DFT results

Within DFT-r2SCAN, the manganese cobalt germanide Mn$_2$Co$_3$Ge (space group #71) is found to have a largest atomic magnetic moment of 3.14 Bohr magnetons, a saturation magnetic polarisation J$_s$ of 1.52 T, a magnitude of the spin polarization at the Fermi level of 97 % and an E(lowest non-FM order) − E(FM) of 38 meV per magnetic atom.